First-principles data

r2SCAN+rVV10 gives a surface Al atom (bonded to 2 F and 2 O, and to Cl of the adsorbate; 0.1 Å below the adsorbate-free surface's top heavy atom) beside intact adsorbed BCl3 on amorphous Al2O3 with a surface fluorine density of 7.2 nm⁻² (coverage 0.90 per nm²) (remark: one small patch, and a learned potential made the glass; the surface is metastable, as it has a lower form; partly dissociated, with a bond stretched by over 18%; at best metastable, as a reacted form is lower; a bond of the surface opens) a shortest bond length Al-F of 1.65 Å, a longest bond length Al-F of 1.85 Å, a shortest bond length Al-O of 1.77 Å, a longest bond length Al-O of 1.84 Å and a bond length Al-Cl (to the adsorbate) of 2.59 Å.